DFT results

Task: estimate the PBEsol result for zinc-blende AlP (F-43m) (+2.4% uniaxial strain along [001], other dimensions held).
Answer: mean electron effective mass 0.33 m_e

Q: What does PBEsol give for NaYS$_{2}$ (sodium yttrium sulfide) (R$\bar{3}$m) (at 2 GPa)?
A: The lattice constant a is 3.897 Å, the lattice constant c is 19.37 Å, the density is 3.442 g/cm³, the mean distance to the nearest neighbour is 2.737 Å, the shortest distance from Y to its first shell of neighbours is 2.704 Å and the longest distance from Y to its first shell of neighbours is 2.704 Å.
Measurements on NaYS2 (α-NaFeO2 type, R-3m) at ambient pressure find a = 3.968, c = 19.89 Å (X-ray diffraction).

Q: What does PBEsol give for PtSnO$_{2}$ (platinum tin oxide) (R$\bar{3}$m)?
A: The density is 9.908 g/cm³, the mean distance to the nearest neighbour is 2.062 Å, the lattice constant a is 3.264 Å, the lattice constant c is 18.84 Å and the mean distance from the Sn site to its 6 nearest neighbours is 2.193 Å.

Task: estimate the Stillinger-Weber (force field) result for Zn$_{2}$STe (P$\bar{4}$m2) ((001)-plane biaxial strain: +3.6%, cell clamped out of plane).
Answer: energy relative to the unstrained cell 36.31 meV/atom and mean in-plane stress, positive in tension 5.931 GPa

Q: What does WC give for layered perovskite strontium orthotitanate ((001)-plane biaxial strain: -3%, cell clamped out of plane)?
A: The calculated smallest direct gap is 2.235 eV.

Task: estimate the MACE-MPA-0 (machine-learned potential) result for InAlO3 (R3m).
Answer: elastic constant C44 102.5 GPa, Poisson's ratio (Hill average) 0.297, longitudinal speed of sound in a polycrystal 7.186 km/s, transverse speed of sound in a polycrystal 3.860 km/s and elastic Debye temperature 573.1 K

Task: estimate the PBE result for LaYO3 (P3m1).
Answer: volume 15.2 Å³/atom

Q: What does PBEsol give for TiWN (titanium tungsten nitride) (P4/nmm)?
A: The formation energy is -0.41 eV/atom.